DFT results

The (010) facet of NaMn$_3$O$_6$ in C2/m (4.2 Å thick film) was studied in r2SCAN meta-GGA, where its electron affinity χ equals 5.3 eV. The (001) facet of Fr$_5$HF$_4$ in I4/m (9.2 Å thick film) was studied in r2SCAN meta-GGA, where its electron affinity χ equals 0.4 eV. Within r2SCAN meta-GGA, the (10$\bar{1}$0) facet of PdRhSe$_3$ in R$\bar{3}$ (3.7 Å thick film) is found to have an electron affinity χ of 4.9 eV. Within HISS, the (100) facet of stannite CuZn$_2$InS$_4$ in I$\bar{4}$2m (13.6 Å thick film) is found to have an electron affinity χ of 3.3 eV. Within HSE06 hybrid DFT, the (110) facet of CdSiP$_2$ chalcopyrite (18.0 Å thick film) is found to have an electron affinity χ of 4.1 eV. Within r2SCAN meta-GGA, a vanadium atom occupying a Ti lattice site in a sheet of TiBr$_2$ (doped with 25% vanadium) (remark: doubtful: the cells may be in different spin or electronic states, so their differences needn't come from the stated change) is found to have an electron affinity χ of 3.7 eV. Within DFT (PBEsol), the (001) facet of Lu$_2$ZrO$_5$ in Cmcm (16.1 Å thick film) is found to have an electron affinity χ of 1.3 eV. Within HSE06 hybrid DFT, a sheet of GeSb2Te4 in R3m (2 layers) (remark: doubtful) is found to have an electron affinity χ of 5.3 eV. Within r2SCAN meta-GGA, the (110) surface of Zn2PAt in I-42d (6.3 Å film) is found to have an electron affinity χ of 3.6 eV. Within r²SCAN+rVV10, the (100) facet of AlAsO$_4$ in Cmmm (6.0 Å thick film) is found to have an electron affinity χ of 8.0 eV. A free-standing 2D crystal of MoSeTe in P6$_3$mc (1 monolayer) was studied in DFT-LDA (remark: doubtful), where its electron affinity χ equals 4.4 eV. The (100) surface of Cs3AgF4 in Immm (4.0 Å film) was studied in r2SCAN meta-GGA, where its electron affinity χ equals 0.5 eV. Within HSE06 hybrid DFT, the (10$\bar{1}$0) facet of Rb$_2$LiCrBr$_6$ in P$\bar{3}$m1 (6.3 Å thick film) is found to have an electron affinity χ of 3.4 eV. The (010) facet of Cs$_2$HOCl in P2$_1$/m (9.3 Å thick film) was studied in WC, where its electron affinity χ equals 1.3 eV. Within DFT (PBEsol), the (010) facet of SrCa$_5$Se$_6$ in C2/m (6.3 Å thick film) is found to have an electron affinity χ of 2.9 eV. Within DFT (PBEsol), the (110) facet of In$_2$AlAs$_3$ in Cmc2$_1$ (12.4 Å thick film) is found to have an electron affinity χ of 4.1 eV. Within HSE06 hybrid DFT, a free-standing 2D crystal of GaSF (remark: doubtful) is found to have an electron affinity χ of 3.2 eV. The (100) facet of CdHg$_2$S$_3$ in Imm2 (12.4 Å thick film) was studied in HSE06 hybrid DFT, where its electron affinity χ equals 4.7 eV. The (100) facet of BeHgZnS$_3$ in Imm2 (7.4 Å thick film) was studied in r2SCAN meta-GGA, where its electron affinity χ equals 4.0 eV. The (100) facet of Li$_3$NbO$_4$ in I4/mmm (8.2 Å thick film) was studied in r2SCAN meta-GGA, where its electron affinity χ equals 3.1 eV. Within sX-LDA, the (11$\bar{2}$0) facet of In$_2$Al$_3$P$_4$Sb in R3m (6.1 Å thick film) is found to have an electron affinity χ of 4.9 eV. Within r²SCAN+D3(BJ), a sheet of ZrSnS2Se2 in Cm (1 layer) (remark: doubtful) is found to have an electron affinity χ of 6.2 eV. Within r²SCAN+D4, the (11$\bar{2}$0) facet of KInO$_2$ in P6$_3$/mmc (8.3 Å thick film) is found to have an electron affinity χ of 2.1 eV. Within HSE12s, the (10$\bar{1}$0) facet of FrMnBr$_3$ in P6$_3$/mmc (6.6 Å thick film) (remark: not the ground state) is found to have an electron affinity χ of 1.5 eV.